OH-terminated amorphous SiO2 (4.1 OH nm⁻²), reaction O-H* + Ru(EtCp)2 → O-Ru(EtCp)* + EtCpH (Ru(EtCp)2 = bis(ethylcyclopentadienyl)ruthenium) at a full inhibitor layer of butyl(dimethylamino)dimethylsilane (bound by SiMe2(nBu)(NMe2) + H* → SiC6H15* + C2H7N; 2.1 per nm²), less one molecule per cell,, 1.45 nm² cell, gas at 10 Pa
functional: transition-state theory on r2SCAN+rVV10
remark: not checked against measurements; one patch of a glass that a learned potential made; the separated products may be too high; the slab has a lower form; with estimated vibrations
Arrhenius activation energy of desorption of the gaseous product (250 °C): 1.33 eV
log10 of the prefactor of desorption of the gaseous product in s⁻¹ (250 °C): 16.9
log10 of the rate constant of desorption of the gaseous product in s⁻¹ (250 °C): 4.0